Computed values

gas-phase reaction Zn(C2H5)Cl → Zn(C2H5) + Cl by r2SCAN+rVV10//PBE0-D3(BJ) (remark: not checked against measurements) -> heat of reaction, ΔH, at 298 K 450.4 kJ/mol
interstitial Cl in amorphous In-Ga-Zn oxide (In:Ga:Zn = 2:3:1), at a site where it rests at charge -1 as a chloride ion, with Cl bonded to Zn at 2.39 Å, In at 2.92 Å, Fermi level at the conduction band minimum, against ½Cl2 by HSE06 (relaxed in HSE06) (remark: a learned potential made the glass; not checked against measurements; one site in one model) -> charged-state formation energy (q = -1) -1.25 eV
equilibrium [InCl₃(H₂O)₃](aq) + Cl⁻(aq) ⇌ [InCl₄(H₂O)₂]⁻(aq) + H₂O by PBE0-D3(BJ)/SMD//B3LYP-D4 with no outer waters (remark: the same calculation in ωB97M-V/SMD missed its lab check; the method's mean absolute error on like measurements is 8.8 log units) -> log K for binding at 25 °C 8.5
BMe3 adsorbed on amorphous Al2O3 with 7.2 OH per nm², molecular adsorbate, areal density 0.90 nm⁻² by r2SCAN+rVV10 (remark: one small patch, and a learned potential made the glass; the surface is metastable, as it has a lower form) -> Bader charge on the adsorbate (net, positive for electron loss) -0.01 e, adsorption-induced vacuum level shift 0.59 eV
Ru(CH₃C(CH)C(CH₂)CH₃)* → Ru* + CH₃C(CH)C(CH₂)CH₃* on Ru(0001) by rev-vdW-DF2 (remark: this method missed its lab check) -> Ea from the adsorbed reactant 0.23 eV
gas-phase reaction Sn(OiPr)4 + H2O → Sn(OH)(OiPr)3 + iPrOH by PBE0-D3(BJ) (remark: not checked against measurements; the saddle lies below the separated products; the reactants first form a complex; the barrier from the reactants' complex may be much higher) -> enthalpy of activation at 298 K (one step, relative to separated reactants) -10.1 kJ/mol, ΔS‡ (298 K, 1 bar), one step, relative to separated reactants -142 J/(mol K)
a-HfO₂ (6.7 OH/nm²), reaction O-[C3H7Cl2Si]* + Hf(NMe2)4 → O-Hf(NMe2)3* + [C3H7Cl2Si]NMe2* (Hf(NMe2)4 = tetrakis(dimethylamido)hafnium) at a full inhibitor layer of trichloro(propyl)silane (bound by Si(nPr)Cl3 + H* → SiC3H7Cl2* + HCl; 2.5 per nm²), less one molecule per cell,, cell footprint 1.19 nm² by rev-vdW-DF2//r2SCAN+rVV10 (remark: not checked against measurements; one patch of a glass that a learned potential made) -> reaction energy to the adsorbed products, relative to the separated reactants -0.76 eV
a-SiO₂ (4.1 OH/nm²), reaction O-H* + HfCp2Me2 → O-Hf(C5H5)2Me* + CH4 (HfCp2Me2 = bis(cyclopentadienyl)dimethylhafnium) at a full inhibitor layer of acetic acid (bound by AcOH + OH* → C2H3O2* + H2O; 3.4 per nm²), cell footprint 1.45 nm² by HSE06-D3(BJ)//r2SCAN+rVV10 (remark: not checked against measurements; one patch of a glass that a learned potential made; the slab has a lower form) -> saddle-point energy relative to the isolated reactants 0.95 eV, ΔE‡ (from the adsorbed state) 1.76 eV, TS energy on the inhibited surface relative to that on the uninhibited surface, each at its best site 1.79 eV
Cu₂O(100) with 5.6 bridging OH per 100 Å² (model for the native oxide on copper), bis(ethylcyclopentadienyl)ruthenium adsorbed on a full inhibitor layer of bis(dimethylamino)dimethylsilane (bound by SiMe2(NMe2)2 + H* → SiC4H12N* + C2H7N; 1.4 per nm²), cell footprint 1.43 nm² by rev-vdW-DF2//r2SCAN+rVV10 (remark: not checked against measurements) -> adsorption energy of the intact molecule, negative when bound -0.69 eV
reaction Ti(N(CH3)2)* → Ti* + N(CH3)2* on Si-terminated C49-TiSi2(021) (axes a < c < b) by optB88-vdW//rev-vdW-DF2 (remark: this method puts whole depositions too far uphill) -> energy of reaction with all species adsorbed separately 0.30 eV
clean (111) surface of copper, reaction Mo(NMe2)4 → C8H23MoN4* + H* (by C-H scission; Mo(NMe2)4 = tetrakis(dimethylamido)molybdenum), cell footprint 0.88 nm² by optB88-vdW//r2SCAN+rVV10 (remark: not checked against measurements) -> reaction energy with the products still adsorbed and the surface annealed, referenced to the separated reactants -0.87 eV
the aqueous cleavage of the Ge-Si bond of GeH(SiH3)(OH)-SiH3 (a cluster model of SiGe) by water, 3 further explicit waters, in pure water, direct path with no adduct by ωB97M-V/C-PCM//B3LYP-D4 (remark: this method missed its lab check) -> ΔGRC relative to isolated reactants (T = 25 °C) 14.5 kJ/mol, free-energy barrier from the separated reactants for Ge–O bond formation and Ge–Si bond cleavage with hydrogen transfer at 25 °C 174.6 kJ/mol, free energy of the product complex with respect to the isolated reactants at 25 °C -3.7 kJ/mol
polar orthorhombic (Pca21) HfO2 with Al on 12.5% of the cation sites and compensating vacancies on 3.12% of the O sites, with the dopants filling adjacent cation planes in turn, normal to the polar phase's c axis, stress-free, Hf28Al4O62 cell, uniform polarization reversal with oxygen crossing the cation planes, through Pbcm by r2SCAN+rVV10 (remark: this method missed its lab check; real films switch at far lower fields) -> intrinsic coercive field for forward switching, from the steepest slope of the energy path 14.5 MV/cm, theoretical intrinsic coercivity from the steepest slope of the polarization-reversal path, backward 14.5 MV/cm
monoclinic indium gallium zinc oxide (No. 10), Zn_{Ga}-Zn_{Ga}, Ga and Zn ordered in rows, charge +1, spin 3/2, about Cs symmetry, nucleus: In with 6 O at 2.15 to 2.23 Å, 6.59 Å from the atom with the most spin by HSE06 -> e²Qq/h of ¹¹⁵In 181 MHz, quadrupolar asymmetry parameter ηQ 0.46, net unpaired spin inside the atomic Voronoi polyhedron -0.001 electrons, integrated s spin density inside the atomic PAW sphere -0.002 electrons, local p-channel spin population (PAW-sphere projection) -0.001 electrons, d-projected spin magnetization within the atom's PAW sphere 0.001 electrons
clean (110) surface of tungsten, reaction HfCp2Me2 → Hf(C5H5)2Me* + Me* (HfCp2Me2 = bis(cyclopentadienyl)dimethylhafnium) at a full inhibitor layer of butanal (bound by butanal → C4H7O* + ½ H2; 4.0 per nm²), less one molecule per cell,, cell footprint 1.48 nm² by r2SCAN+rVV10 (remark: not checked against measurements; other bonds change too; the inhibitors move aside, over an unknown barrier) -> reaction energy to the adsorbed products, relative to the separated reactants -2.04 eV
cubic hafnium(III) nitride (No. 225), (110) face, relaxed (1×1) slab, 16.0 Å thick, Hf/N termination on both sides, interlayer spacing of 1.60 Å at the cut, topmost Hf atom by r2SCAN (remark: r2SCAN probably overstates the clean faces' magnetism) -> outward displacement from the ideal bulk position -0.03 Å, lateral displacement relative to the bulk-terminated position 0.00 Å, Bader effective charge Q 1.58 e, shortest Hf-N interatomic distance 2.209 Å, magnetic moment on the atom 0.52 μ_B
acetic acid adsorbed on θ-TaN(0001), with a full layer of NH in the places of the next N, coverage 1.12 per nm², intact by r2SCAN+rVV10 (remark: not checked against measurements; an idealized termination) -> binding energy to the surface (negative if bound) -0.54 eV
amorphous In-Ga-Zn oxide (In:Ga:Zn = 2:1:3), Ga atom (bonded to 4 O; to 5 O without the defect; 2.38 Å from the defect) at an O vacancy (charge 0; the missing O was bonded to 2 In, 1 Ga and 1 Zn; nearest metals In at 1.9 Å, In at 2.2 Å, Ga at 2.4 Å, Zn at 3.0 Å and Zn at 3.4 Å) by HSE06 on r2SCAN geometries (remark: such values missed their lab check; a learned potential made the glass; includes a lasting rearrangement of the glass) -> ⁷¹Ga quadrupolar coupling constant C_Q 24.7 MHz
β-trisilicon tetranitride, Hg_{Si} center, total magnetization (μB): 2 for q = 0, 1 for q = -1 by HISS -> mass-weighted displacement ΔQ between charge states 0 and -1 3.16 amu^½ Å, largest atomic displacement between the 0 and -1 charge states 0.20 Å
pristine (110) facet of Mo, ordered monolayer of the phosphonic acid C12H27O3P (R-PO(OH)2 → RPO3* + H2, R = dodecyl), surface density 4.77 molecules per nm², 1 in each cell by BEEF-vdW on rev-vdW-DF2 geometries (remark: this kind of calculation missed its lab check; such changes were mostly too negative) -> work function shift ΔΦ on coating -1.11 eV
Si3≡C• dangling bond near the SiO₂/4H-SiC(1-100) interface, 1.4 Å into the 4H-SiC from interface 2 by r2SCAN (remark: one site in one model; the same calculation in HSE06 failed its lab check) -> 0/-1 CTL referenced to the 4H-SiC VBM 1.33 eV
bare, unpassivated NiSi(010) (space group No. 62, Pnma setting, b shortest), Ge atom (bonded to 3 H, and to 2 Ni of the surface) of intact adsorbed GeH4, surface concentration Γ = 0.89 nm⁻² by r2SCAN+rVV10 (remark: the thin slab distorts; the surface is metastable, as it has a lower form; partly dissociated, with a bond stretched by over 18%; at best metastable, as a reacted form is lower) -> length of the shortest germanium–hydrogen bond 1.53 Å, longest Ge–H bond 1.80 Å, closest Ge–Ni contact distance to the surface 2.35 Å, Ge-Ni bond length to surface (max) 2.41 Å, vertical offset Δz from the highest non-H atom of the pre-adsorption surface 2.2 Å
gas-phase reaction S(OMe)2 → SH(OMe) + HCHO by CCSD(T)//PBE0-D3(BJ) (remark: not checked against measurements) -> enthalpy of activation at 298 K (one step) 324.0 kJ/mol
CF₂ + I⁻ channel of DEA to gaseous CF₂I by B2GP-PLYP-D3(BJ)//ωB97X-D3(BJ) (remark: not checked against measurements) -> thermochemical threshold at 0 K -2.09 eV